First-principles data

* single bromine atom in place of Ti in the top plane of the Si/Ti-terminated C54 TiSi2 (131) surface, unit cell with a < b < c, Br leaves the site during geometry optimization: r2SCAN+rVV10 on rescaled rev-vdW-DF2 geometries (remark: the same calculation in rev-vdW-DF2 missed its lab check on pure metals; metastable, as the impurity lies lower away from the site) substitution energy ΔE_sub (Br source: HBr gas minus 0.5 H2, Ti sink: solid Ti) 0.45 eV
* free-OH-terminated a-SiO2, reconstructed, then dosed with HF at 5.5 nm⁻², recoil ejection of SiF2(OH) from the surface, one run with SiF2(OH) recoiling as a unit at an initial 14.24 eV along the outward normal, bound to the surface by 1 Si–O bond, its Si starting 1.40 Å below the uppermost atom, 1.45 nm² supercell at 0 K: r2SCAN molecular dynamics (remark: a learned potential made the glass) normal translational energy of SiF2(OH) at t = 127.3 fs 0.75 eV, normal translational energy of SiF2(OH) at t = 164.8 fs 0.69 eV, normal translational energy of SiF2(OH) at t = 204.96 fs 0.70 eV
* monoclinic hafnium(IV) oxide (space group P2_1/c), S replacing O paired with Si replacing Hf (SO–SiHf), ground-state configuration in each charge state: DD-r2SCAN (remark: not checked against measurements) V_rel (q = 0) 9.6 Å³, dE_f/dε for biaxial strain in the (001) plane, tension positive, q = 0 21 meV/%, ∂E_form/∂ε for [100] uniaxial loading with free lateral relaxation, tensile strain positive, charge 0 -42 meV/%
* HfZrO4 (space group Pc), Ta on Hf's site, polar orthorhombic phase, Hf and Zr in alternate (001) planes, charge -1, spin 1, about C1 symmetry, nucleus: Zr with 7 O at 2.05 to 2.33 Å, 3.36 Å from the atom with the most spin: r2SCAN on HSE06 geometries (remark: hardly checked against measurements for such a metal; the isotropic part lacks core polarization; in a test radical the isotropic part was over 25% off the all-electron value) ⁹¹Zr anisotropic hyperfine coupling constant b (A∥ = a + 2b) -0.51 MHz
* gaseous Pt(MeCp)HMe2, name: hydridodimethyl(methylcyclopentadienyl)platinum: binary-encounter-Bethe (BEB) theory on Hartree-Fock orbitals with an ωB97M-V threshold (remark: not checked against measurements) electron-impact total ionization cross section (TICS) at 70 eV 25.5 Å², electron-impact total ionization cross section (TICS) at 100 eV 24.8 Å², electron-impact total ionization cross section (TICS) at 200 eV 19.8 Å², electron-impact total ionization cross section (TICS) at 500 eV 11.7 Å², electron-impact total ionization cross section (TICS) at 1000 eV 7.08 Å²
* θ-aluminum(III) oxide (space group C2/m), Mg replacing Al paired with Mg replacing Al (MgAl–MgAl), ground-state configuration in each charge state: DD-r2SCAN (remark: the supercell may bias an open shell's anisotropy; not checked against measurements) lowest principal value of the force dipole tensor at defect charge q = 0 (positive when it dilates the crystal) 12.2 eV, middle principal value of the elastic dipole tensor Pij at q = 0 (positive = expands the crystal) 17.1 eV, P1 in the 0 charge state (elastic dipole principal values ordered P1 ≥ P2 ≥ P3, positive for dilatation of the crystal) 21.4 eV
* clean (0001) surface of β-Si3N4, C atom (in C4H10AlO; bonded to 3 H and C; one of 2 alike) of the adsorbed product of the step AlMe2(OiPr) → AlMe(OiPr)* + Me*, at a coverage of 0.67/nm²: HSE06 ΔSCF on r2SCAN+rVV10 geometries (remark: its lab check passed, but had no case like this; the surface is metastable, as it has a lower form; the product may have lower forms) EB(C 1s) (adsorbate-free surface E_vac = 0, calibrated to one experimental line) 290.62 eV
* (2×1) Si0.5Ge0.5(100) with one hydrogen atom chemisorbed on each atom of the surface dimers, etch step (*Ge)(*Si)(*SiH)GeH + H2O(g) → (*Ge)(*SiH)GeH(OH) + *SiH (H2O breaking the Ge-Si back bond), reactive Ge (initial bond lengths to H, Si, Si, Ge of 1.54, 2.40, 2.46, 2.44 Å), scission of the 2.40 Å bond, 1.22 nm² supercell: transition-state theory on HSE06-D3(BJ)//r2SCAN+rVV10 with a ωB97M-V cluster correction (remark: r2SCAN+rVV10 missed its lab check on barriers; one random arrangement of the alloy) log10(r/s⁻¹) for barrier crossing per vacant site from the gas at 1 Torr and 25 °C -26.9, log10(r/s⁻¹) for barrier crossing per vacant site from the gas at 1 Torr and 250 °C -14.4, log10(r/s⁻¹) for barrier crossing per vacant site from the gas at 1 Torr and 600 °C -7.6, log₁₀[k(25 °C)/s⁻¹] for reaction from the adsorbed complex -21.4, log₁₀[k(250 °C)/s⁻¹] for reaction from the adsorbed complex -7.5
* elemental silicon, substitutional Zn atom paired with a F interstitial (Zn(Si)–F(i)), ground-state configuration in each charge state: r2SCAN relaxation volume ΔV_rel of the -1 charge state, Fermi energy at the valence band edge 14.6 Å³, relaxation volume (charge state -1, electron reservoir at the CBM) 17.4 Å³, min. slope of formation energy vs. (001) biaxial tensile strain across orientational variants of the defect, q = -1, EF = VBM -121 meV/%, maximum dE_f/dε over defect orientations for biaxial tensile strain in the (001) plane, q = -1, EF at the VBM -107 meV/%, rate of change of the formation energy with uniaxial-stress tensile strain along [110], q = -1, Fermi energy at the valence band edge, lowest value over orientations -96 meV/%, formation energy change per unit tensile strain under [110] uniaxial stress, highest value over orientations, q = -1, EF at the valence band maximum -19 meV/%
* oxygen interstitial defect in a-In-Zn-O, In/Zn = 5/1, at a site where it rests at charge 0 as a peroxide ion, with O bonded to Zn at 1.98 Å, Zn at 2.05 Å, In at 2.22 Å, and O bonded to Zn at 2.01 Å, In at 2.42 Å, In at 2.44 Å: DD-PBE0 (remark: a learned potential made the glass; not checked against measurements, and a related check on crystals missed; a single hole may be bound too weakly; one site in one model; includes a lasting rearrangement of the glass; a lower form of another sort isn't counted) effective correlation energy U_eff -1.18 eV
* gallium mononitride, Li replacing Ga paired with Si replacing Ga (LiGa–SiGa), charge +1, spin 1, about C1 symmetry, nucleus: Ga with 4 N at 1.93 to 1.95 Å, 1.95 Å from the atom with the most spin: PBEsol on HSE06 geometries ⁶⁹Ga nuclear quadrupole coupling eQV_zz/h 9.72 MHz, atomic spin population (Voronoi partitioning) -0.001 electrons
* diamond (carbon), substitutional W atom (WC), net spin moment: 2 μB for charge 0, 1 μB for charge -1: DD-r2SCAN generalised configuration coordinate offset ΔQ between the 0 and -1 charge states 0.19 amu^½ Å, largest single-atom relaxation between charge states 0 and -1 0.01 angstrom
* aluminium nitride, Ca replacing Al paired with Hf replacing Al (CaAl–HfAl), charge -1, spin 1/2, about C1 symmetry, nucleus: Al with 4 N at 1.80 to 1.91 Å, 5.44 Å from the atom with the most spin: HSE06 (remark: the isotropic part lacks core polarization) isotropic ²⁷Al HFCC 29.5 MHz, ²⁷Al dipolar hyperfine coupling b (A∥ = a_iso + 2b) 1.20 MHz
* zinc at the Σ5 [001](310) symmetrical tilt grain boundary in fcc rhodium, 1.09 solute atoms/nm²: RPBE (remark: the same calculation in r2SCAN missed its lab check) segregation energy at the most favorable segregation site, referenced to the lowest-energy bulk Rh site (negative means segregation is favorable) -0.14 eV
* SiH3(NMe2) adsorbed on bare Ge(111), with adatoms and rest atoms (2×2), intact molecule, surface coverage 0.60 nm^-2: r2SCAN+rVV10 surface distortion energy 0.05 eV, adsorbate deformation energy 0.10 eV, adsorbate-surface interaction energy E_int at the adsorbed geometry -0.85 eV, nonlocal vdW term of the adsorption energy -0.26 eV
* trigonal tantalum heminitride (space group P-31m), La replacing Ta (LaTa), element-rich limits at μi = μi(pure element) or where a vacancy formation energy reaches zero, other compounds neglected: r2SCAN (remark: not checked against measurements) La impurity formation energy in the Ta-rich limit, referenced to bulk La 3.17 eV, La impurity formation energy in the N-rich limit, referenced to bulk La 1.63 eV
* monoclinic zirconium(IV) oxide (space group P2_1/c), Sc replacing Zr (ScZr), charge +1, spin 1, about C1 symmetry, nucleus: Sc with 7 O at 2.10 to 2.22 Å, part of the defect, 2.16 Å from the atom with the most spin: DD-PBE0 on HSE06 geometries (remark: not checked against measurements; a lower, rearranged state exists; the sign means little, as η is near 1) ⁴⁵Sc quadrupolar coupling constant CQ 9.15 MHz
* hydrogen interstitial defect in a-In-Zn-O, In/Zn = 1/1, 162-atom cell, configuration 5: r2SCAN + transition-state theory (remark: a learned potential made the glass; the activation energy is too high, to judge by measurements) log10 D0 (cm²/s), q = +1, 100–400 °C -0.8
* tetragonal strontium titanium trioxide, Pt replacing Ti (PtTi), charge -1, spin 1/2, about C1 symmetry, nucleus: O with 1 Ti at 1.92 Å, 1 Pt at 2.00 Å and 4 Sr at 2.63 to 2.90 Å, 2.0 Å from the atom with the most spin: r2SCAN on HSE06 geometries (remark: some of the distortion may be the host's own) electric quadrupole interaction constant eQV_zz/h of O-17 -5.85 MHz, atomic spin population (Voronoi partitioning) 0.012 electrons
* rutile-type TiO2 with 1 In on the Ti sublattice and 1 F on the O sublattice per 16-formula-unit cell, energetically most favorable arrangement found, stress-free monoclinic cell (Cm), referred to ideal rutile axes with a ≤ b: LDA (remark: not checked against measurements; functionals disagree on how polar it is; undoped rutile TiO2 comes out much too soft; includes local shifts around the defects) mean Ti polar displacement ⟨ua⟩ 0.012 angstrom, average polar displacement of Ti along b 0.012 angstrom, average c-axis polar displacement of titanium atoms 0.019 angstrom
* zinc blende AlN with Be on 4.17% of the cation sites and Zr on 4.17% of the cation sites, stress-free, one quasi-random Al44Be2Zr2N48 cell: PBEsol (remark: not checked against measurements) a-axis lattice constant 4.388 angstrom
* cubic aluminium arsenide (space group F-43m), under uniaxial strain perpendicular to (111), in-plane lattice parameters fixed: PBEsol true stress at 18% elongation 14.0 GPa, true stress at 19.5% elongation 13.7 GPa, true stress at 21% elongation 13.2 GPa
* homogeneous gas reaction in which SiH2I2 and SiF4 swap ligands to yield SiHFI2 and SiHF3: CCSD(T)//ωB97X-D3(BJ) (remark: not checked against measurements; its basis overbinds saddles with such heavy atoms, so the barrier is probably too low) 298 K activation enthalpy for the singlet channel measured from the separated-reactant asymptote 184.9 kJ mol⁻¹
* 2H-stacked MoTe2 (P63/mmc) in which vanadium substitutes for 2% of the molybdenum atoms (impurity density 2.6×10²⁰ cm⁻³), layered bulk, periodic dopants (q = 0), undoped r2SCAN+rVV10 cell, w/o SOC: LAK on r2SCAN+rVV10 geometries (remark: not checked against measurements) total magnetization per dopant atom 0.46 μB, local magnetization on V 0.24 μB, spin magnetic moment on the atoms coordinating V -0.07 μB
* RuO4 adsorbed on the Ru(10-15) surface precovered with 8.9 × 10^14 CO/cm², lateral cell area: 1.35 nm²: rev-vdW-DF2 (remark: the layer rearranges into a higher form than its reference, and a lower one may exist; the search may have missed a lower arrangement of the layer) net QTAIM charge on the adsorbate -2.06 e, change in work function due to adsorption -0.23 eV, highest harmonic vibrational frequency of the adsorbate 655 cm-1
* Ta diffusion along the Σ9 (114)[1-10] symmetric tilt grain boundary in bcc Mo: PBEsol (remark: the same calculation in r2SCAN missed its lab check) segregation energy referenced to the solute's lowest-energy site in bulk Mo (negative values favor segregation) -0.41 eV
* GeH4 + Al(C2H5)3 → GeH3CH2CH3 + AlH(C2H5)2 TS (ligand exchange, gas phase), on the singlet potential energy surface: ωB97X-D3(BJ) interatomic distance R(Al-H) of the incipient bond 1.66 angstrom, Mayer's bond order for the nascent aluminum-hydrogen bond 0.53
* amorphous HfO2 on amorphous In2O3, Hf atom (bonded to 5 O at 2.01 to 2.19 Å and 1 F at 2.11 Å; bonded to the added F; 5.7 Å into the amorphous HfO2 from the other interface) at an O vacancy with added F (charge +1; 5.5 Å into the amorphous HfO2 from the interface) in a stack: HSE06 (remark: one small model of the interface) hafnium partial atomic charge (IAO scheme, ground state) 1.63 e
* a-InGaZnO4 cooled at a rate of 3 × 10¹² K/s, hydroxyl's O at interstitial H (charge -1; with two electrons trapped on metals): LAK on r2SCAN geometries (remark: such values missed their lab check; a learned potential made the glass; some sites may ionize in a larger cell; some sites aren't minima in HSE06; most sites include a lasting rearrangement of the glass; most sites are probably less stable than at charge +1) ¹⁷O NMR quadrupolar coupling magnitude abs(C_Q), averaged over 33 sites 5.75 MHz, smallest absolute ¹⁷O quadrupole coupling constant C_Q among 33 sites 3.33 MHz, 33-site maximum of the magnitude of C_Q = eQV_zz/h for O-17 7.85 MHz, 1σ width of the distribution of oxygen-17 quadrupolar coupling (C_Q) magnitudes over 33 sites 1.12 MHz, unsigned ¹⁷O QCC (C_Q), avg. of the 4 O(1 Ga, 1 Zn) sites 6.16 MHz, unsigned ¹⁷O QCC (C_Q), avg. of the 4 O(2 In, 1 Zn) sites 5.17 MHz
* polar orthorhombic (Pca21) Hf0.5Zr0.5O2 with Gd on 12.5% of the cation sites and F on 6.25% of the anion sites, relaxed lattice parameters and positions (zero stress), one Hf14Zr14Gd4O60F4 SQS, no configurational averaging: HSE06 mean static dielectric constant at fixed strain 22.2, static relative permittivity εr along the long axis a at constant strain 19.6, static dielectric constant along b at fixed strain 22.9, static dielectric constant parallel to the polarization axis c at constant strain 24.2
* reaction Pt(CH3)2(CO)2* → Pt(CH2)(CH3)(CO)2* + H* on Si-terminated PtSi(011) (axes b < a < c) precovered with 3.8 CH3 per nm², lateral cell area: 1.58 nm²: rev-vdW-DF2 C–H distance in the transition state, breaking bond 1.54 angstrom, absolute value of the transition-state imaginary frequency, frozen slab 1245 cm-1, total net Bader charge of the adsorbed species in the TS geometry -1.35 e, change in forward activation energy on including zero-point energy -0.17 eV
* zinc monoselenide, Al replacing Zn paired with the Zn vacancy (AlZn–VZn), charge -1, Cs symmetry, local vibrational mode: the 2nd highest of 3, mainly a stretch of Se-Al: RPBE at r2SCAN's lattice harmonic vibrational frequency (64-site supercell, single k-point) 337 cm-1